Relaxed structures from a DFT study of the reaction S-S + CH3OH → S-OCH3 + H-S of one molecule with one S-S bond in amorphous GeS2

They can include metastable forms, forms that only their symmetry keeps from distorting, and reference structures, such as a clean host or a free molecule. Many lattices were held, and may come from another functional. Learned potentials proposed many of the starting structures, and made any amorphous part.

A cell of the film with the gas or its products, at a minimum along the reaction's path (1 C, 34 Ge, 4 H, 1 O and 68 S atoms), relaxed in r2SCAN+rVV10:
108
Lattice="14.2272 -0.506 -0.2694 -0.4962 14.2241 -0.0402 -0.2698 -0.0432 13.937" pbc="T T T"
S 3.018 6.884 -0.063
Ge 9.988 1.671 0.206
Ge 12.698 3.545 0.2
Ge 6.953 1.453 0.376
Ge 2.562 9.031 0.354
S 8.547 10.171 0.684
S 13.512 1.571 0.84
S 4.832 1.509 0.938
S 8.624 6.394 1.092
S 11.703 12.606 1.06
S -0.143 5.646 1.185
S 11.771 8.826 1.23
S 10.854 3.551 1.421
Ge 10.969 6.26 1.433
S 5.731 8.162 1.557
S 5.581 11.895 1.739
S 8.426 1.123 1.914
Ge 7.954 8.314 1.852
S 5.419 4.951 2.015
Ge 12.028 10.822 2.298
Ge -0.492 13.744 2.361
S 2.702 9.624 2.49
Ge 4.596 2.985 2.602
Ge 4.892 9.92 2.579
S 2.386 2.654 2.729
S -0.07 11.579 3.049
S 2.072 6.25 3.719
S 11.416 6.342 3.737
Ge 6.006 12.263 3.877
S 8.279 8.499 4.043
S 8.169 12.673 4.045
S 13.681 3.307 4.056
Ge 6.253 4.903 4.109
S 10.759 10.644 4.118
S 12.434 -0.149 4.235
Ge 1.669 4.114 4.243
H 13.25 8.811 4.317
S 8.441 4.712 4.373
S 5.608 2.818 4.569
Ge 9.467 6.695 4.63
S 4.644 13.848 4.632
S 5.411 10.276 4.71
C 13.79 8.863 5.265
Ge 13.309 1.579 5.415
S 5.458 6.563 5.385
H 0.491 9.934 5.421
Ge 11.614 12.179 5.475
Ge 3.277 6.176 5.599
H -0.227 8.359 5.892
S 8.348 1.221 6.137
S 2.676 4.118 6.237
Ge 8.217 13.23 6.184
O 12.941 9.471 6.27
S 13.219 11.052 6.61
S 11.607 2.241 6.689
S 0.925 1.528 6.804
S 9.519 7.451 6.766
Ge 4.855 13.398 6.794
S 13.002 5.807 6.889
S 2.537 7.785 6.968
S 10.124 12.605 7.124
S 2.948 12.324 7.187
S 6.639 12.161 7.346
S 7.028 4.008 7.603
H 0.441 13.34 7.557
Ge 12.421 3.915 7.931
Ge 11.214 6.641 7.947
S 0.063 0.073 7.98
Ge 7.259 1.826 7.957
S 5.205 0.949 8.148
S 5.772 8.352 8.274
Ge 3.824 7.453 8.749
S 10.688 4.738 9.057
S 3.882 5.266 9.148
S -0.115 3.488 9.331
S 12.012 8.277 9.293
S 8.592 9.345 9.38
S 0.934 11.097 9.433
Ge 2.845 12.252 9.412
Ge 5.994 4.633 9.481
S 8.565 1.414 9.752
Ge 6.965 8.03 10.116
S 4.811 11.511 10.174
S 2.732 8.383 10.447
S 2.834 -0.045 10.454
S 7.474 5.894 10.578
Ge 10.35 8.857 10.653
S 5.293 2.925 10.757
S 13.465 0.064 11.258
S 0.229 11.334 11.335
Ge 7.117 1.822 11.368
Ge -0.307 4.265 11.381
S -0.01 6.449 11.364
Ge 4.232 9.727 11.368
Ge 0.582 13.519 11.628
S 11.887 3.404 11.987
S 6.085 8.73 12.034
S 10.87 10.617 11.952
S 9.757 7.465 12.301
S 6.591 0.012 12.538
S 1.352 3.338 12.559
S 7.814 3.079 13.137
S 3.377 10.612 13.214
Ge 0.224 1.535 13.282
Ge 0.543 6.794 13.475
Ge 10.045 9.31 13.564
S 0.13 8.953 13.799
S 1.078 14.053 13.766

A cell of the film after the reaction (1 C, 34 Ge, 4 H, 1 O and 68 S atoms), relaxed in r2SCAN+rVV10:
108
Lattice="14.2272 -0.506 -0.2694 -0.4962 14.2241 -0.0402 -0.2698 -0.0432 13.937" pbc="T T T"
S 2.94 6.844 -0.079
Ge 9.861 1.613 0.134
Ge 12.611 3.456 0.087
Ge 6.822 1.434 0.316
Ge 2.452 8.986 0.333
S 13.396 1.441 0.65
S 8.502 10.153 0.681
S 4.702 1.52 0.876
S -0.2 5.525 1.081
S 8.576 6.363 1.102
S 11.596 12.478 1.111
S 10.779 3.484 1.323
S 11.695 8.787 1.35
Ge 10.919 6.217 1.471
S 5.674 8.143 1.521
S 5.534 11.876 1.665
Ge 7.896 8.294 1.831
S 8.296 1.114 1.856
S 5.407 4.968 1.941
Ge 13.671 13.146 2.019
Ge 11.939 10.77 2.449
S 2.258 2.831 2.505
Ge 4.475 3.045 2.499
S 2.629 9.612 2.459
Ge 4.824 9.911 2.514
S -0.154 11.551 3.185
S 1.962 6.293 3.701
S 11.324 6.263 3.779
Ge 5.962 12.249 3.801
S 12.248 0.027 4.041
S 13.573 3.335 3.959
S 8.278 8.531 4.004
S 8.118 12.69 4.005
Ge 6.138 4.909 4.072
Ge 1.553 4.144 4.16
S 8.319 4.708 4.395
S 10.784 10.699 4.361
S 5.414 2.842 4.501
S 4.591 13.83 4.542
Ge 9.369 6.682 4.634
S 5.368 10.266 4.64
H 13.155 9.211 5.154
H 0.861 13.56 5.314
S 1.798 0.619 5.389
Ge 13.108 1.652 5.351
S 5.336 6.562 5.352
Ge 11.52 12.499 5.44
Ge 3.156 6.159 5.58
S 8.146 1.304 6.043
C 13.661 9.438 6.096
Ge 8.104 13.336 6.122
S 2.525 4.091 6.173
H 0.432 10.346 6.169
S 11.39 2.393 6.552
H 13.741 8.537 6.711
S 13.271 11.968 6.742
Ge 4.755 13.353 6.707
S 9.399 7.488 6.754
S 0.536 1.275 6.864
S 12.882 5.891 6.879
O 12.869 10.366 6.868
S 2.428 7.776 6.954
S 2.989 12.05 7.022
S 10.047 12.912 7.089
S 6.589 12.22 7.307
S 6.867 4.027 7.613
Ge 7.061 1.831 7.891
Ge 12.262 3.978 7.852
Ge 11.081 6.678 7.95
S 5.009 0.923 8.029
S 5.671 8.359 8.273
Ge 3.72 7.448 8.732
S 10.541 4.763 9.019
S 3.732 5.255 9.097
S -0.28 3.48 9.19
S 0.837 10.894 9.24
Ge 2.668 12.156 9.211
S 11.926 8.255 9.321
S 8.535 9.294 9.393
Ge 5.829 4.624 9.496
S 8.377 1.356 9.664
S 2.421 -0.087 9.974
Ge 6.848 8.049 10.13
S 4.601 11.605 10.192
S 2.675 8.334 10.48
S 5.129 2.881 10.722
S 7.253 5.899 10.658
Ge 10.279 8.84 10.696
Ge 13.818 3.707 10.996
S 13.238 -0.031 11.056
S 0.101 11.199 11.119
Ge 6.963 1.776 11.305
S -0.028 6.383 11.274
Ge 4.114 9.77 11.347
Ge 0.349 13.409 11.336
S 11.783 3.384 11.876
S 6.023 8.886 12.017
S 10.847 10.584 11.998
S 9.711 7.446 12.349
S 1.234 3.2 12.377
S 6.451 -0.025 12.494
Ge 0.072 1.404 13.061
S 7.698 3.037 13.058
S 3.224 10.599 13.203
Ge 0.476 6.722 13.404
S 0.943 13.919 13.461
Ge 10.027 9.287 13.619
S 0.023 8.87 13.751

A cell of the film after the gas was taken out (34 Ge and 68 S atoms), relaxed in r2SCAN+rVV10:
102
Lattice="14.2272 -0.506 -0.2694 -0.4962 14.2241 -0.0402 -0.2698 -0.0432 13.937" pbc="T T T"
S 3.09 6.938 -0.045
Ge 9.992 1.676 0.175
Ge 12.768 3.496 0.186
Ge 6.948 1.471 0.396
Ge 2.589 9.081 0.353
S 8.639 10.172 0.734
S 13.543 1.494 0.803
S 4.836 1.535 0.997
S -0.038 5.577 1.158
S 8.697 6.393 1.154
S 11.75 12.504 1.199
S 10.913 3.523 1.394
S 11.827 8.8 1.39
Ge 11.043 6.245 1.524
S 5.797 8.189 1.59
S 5.691 11.934 1.721
S 8.451 1.137 1.905
Ge 8.022 8.32 1.894
S 5.459 4.987 2.041
S 2.763 9.705 2.479
Ge 12.057 10.769 2.509
Ge -0.431 13.652 2.454
Ge 4.605 3.037 2.642
Ge 4.961 9.975 2.566
S 2.396 2.717 2.76
S -0.062 11.534 3.324
S 2.132 6.319 3.733
S 11.455 6.306 3.835
Ge 6.071 12.327 3.862
S 13.703 3.418 4.021
S 12.32 0.079 4.129
S 8.374 8.541 4.077
S 8.223 12.785 4.087
Ge 6.257 4.965 4.151
Ge 1.688 4.197 4.261
S 8.441 4.747 4.441
S 10.837 10.7 4.386
S 5.582 2.896 4.628
S 4.712 13.935 4.566
Ge 9.502 6.71 4.695
S 5.475 10.347 4.7
Ge 13.304 1.703 5.387
S 5.47 6.628 5.422
Ge 11.532 12.506 5.461
Ge 3.286 6.243 5.643
S 8.339 1.394 6.15
Ge 8.199 13.409 6.207
S 2.642 4.192 6.282
S 13.418 12.025 6.537
S 0.901 1.373 6.655
S 11.631 2.39 6.676
Ge 4.857 13.526 6.746
S 9.558 7.48 6.827
S 13.089 5.92 6.95
S 2.563 7.875 6.994
S 2.95 12.448 7.057
S 10.125 12.874 7.169
S 6.642 12.319 7.363
S 7.04 4.153 7.709
S -0.118 0.061 7.876
Ge 12.498 4.005 7.947
Ge 7.229 1.955 7.976
Ge 11.272 6.694 8
S 5.164 1.089 8.08
S 5.812 8.377 8.336
Ge 3.83 7.524 8.786
S 10.768 4.793 9.107
S 3.848 5.338 9.199
S -0.061 3.486 9.301
S 12.075 8.324 9.346
S 0.911 11.103 9.254
Ge 2.781 12.315 9.266
S 8.665 9.332 9.458
Ge 5.954 4.715 9.581
S 8.512 1.45 9.763
S 4.738 11.609 10.095
Ge 6.971 8.102 10.209
S 2.725 -0.003 10.325
S 2.741 8.457 10.485
Ge 10.424 8.872 10.739
S 5.247 2.965 10.794
S 7.365 5.965 10.78
S 13.432 0 11.223
S 0.261 11.264 11.187
Ge 7.073 1.856 11.387
Ge -0.216 4.222 11.372
S 0.12 6.401 11.351
Ge 4.21 9.86 11.356
Ge 0.554 13.452 11.54
S 11.971 3.375 11.969
S 6.105 8.969 12.062
S 10.98 10.613 12.052
S 9.866 7.466 12.386
S 1.414 3.226 12.525
S 6.552 0.041 12.552
Ge 0.239 1.445 13.236
S 7.802 3.099 13.153
S 3.355 10.704 13.223
Ge 0.621 6.783 13.471
Ge 10.16 9.303 13.664
S 1.078 13.943 13.685
S 0.156 8.936 13.79
